DFT results

rVV10 predicts that a neutral S self-interstitial in GaAlSeS [P3m1, No. 156] (relative to the pure elements, supercell of 36 atoms) has a formation energy of 1.3 eV. PET-OMat-S (machine-learned potential) predicts that a neutral P-site vacancy in Na2AgPO4 [I-42m, No. 121] (relative to the pure elements, supercell of 32 atoms) has a formation energy of 11.9 eV. GGA-PBEsol gives a neutral Co-on-Ni antisite (site 2 of 2) in FeCo8Ni3 [P-31m] (36-atom cell, from the pure elements) a formation energy of 0.0 eV. PET-OMat-S (machine-learned potential) gives neutral antisite Sn on the Au sublattice (12-fold site) in Au7GaSn2Sb2 [I4/mmm, No. 139] (relative to the pure elements, supercell of 24 atoms) a formation energy of 0.6 eV. r²SCAN gives neutral interstitial F in ZnCN2 [R-3m, No. 166] (relative to the pure elements, supercell of 32 atoms) (remark: doubtful) a formation energy of 0.5 eV. PET-OMat-S (machine-learned potential) predicts that a neutral Ni-site vacancy (site 3 of 4) in Y3Ni8Ag [Cm, No. 8] (relative to the pure elements, supercell of 36 atoms) has a formation energy of 1.7 eV. optB86b-vdW gives neutral antisite S on the Se sublattice (site 7 of 7) in Ti2Sn2SSe7 [P3m1, No. 156] (relative to the pure elements, supercell of 36 atoms) (remark: doubtful: it includes the strain energy of another functional's geometry) a formation energy of -0.3 eV. r2SCAN+D3(BJ) predicts that a neutral Zr self-interstitial in Hf3ZrS4Se4 [P2/m, No. 10] (relative to the pure elements, supercell of 24 atoms) (remark: doubtful) has a formation energy of -1.7 eV. PET-OMat-S (machine-learned potential) predicts that neutral antisite Zn on the Al sublattice (site 3 of 3) in Ca2PdZn3Al4 [P-4m2, No. 115] (relative to the pure elements, supercell of 30 atoms) has a formation energy of 0.2 eV. r²SCAN predicts that neutral antisite Te on the Se sublattice in Nb4GaTe6Se2 [Imm2, No. 44] (relative to the pure elements, supercell of 26 atoms) has a formation energy of 0.9 eV. HSE gives a neutral O vacancy (next to 1 Mg, 2 Sn and 1 Zn) in MgZn3Sn2O8 [C2/m] (28-atom cell, from the pure elements) (remark: doubtful: it includes the strain energy of another functional's geometry) a formation energy of 4.6 eV. PET-OMAD-S (machine-learned potential) predicts that a neutral Ga-site vacancy in BaZnGa [Pnma, No. 62] (relative to the pure elements, supercell of 24 atoms) has a formation energy of 1.1 eV.